Computed values

- FrCuUSe3 in Cmcm: HSE theoretical E$_{gap}$ 2.1 eV
- cobalt cadmium nitride (Co$_3$CdN) in #221: r²SCAN free-carrier plasma frequency 3.35 eV, √⟨v_F²⟩ 2.95 ×10⁵ m/s, ρ$_{0λ}$ product 14.3 ×10⁻¹⁶ Ω m², transport spin polarisation 18 %
- intermetallic Sc$_2$FeZn$_3$ in #166: r²SCAN m(Sc) -0.20 μ_B, m(Fe) 2.76 μ_B
- TbNi4As2 in P42/mnm: r²SCAN interband contribution to ε$_2$ at 3 eV 9.6, interband contribution to ε$_2$ at 5 eV 9.0
- C2H2N6 in P21/c: r2SCAN+rVV10 heat of formation 0.3 eV/atom
- intermetallic Ta$_2$Nb$_3$Mo$_2$ in #12: r²SCAN CIE L* 80, CIELAB a* 2, CIELAB b* (+ yellow, − blue) 0.00, CIE 1976 a,b chroma 2
- intermetallic Fe$_3$Pd$_3$Pt$_2$ in #47: r²SCAN slope of ln(magnetic moment) vs. ln(volume) 0.30, bulk modulus B 200 GPa
- intermetallic MgMnRh$_4$Ga$_2$ in #123: r2SCAN + spin-orbit coupling magnetocrystalline anisotropy constant 0.35 MJ/m³, magneto-crystalline anisotropy energy E$_{MCA}$ 0.24 meV per magnetic atom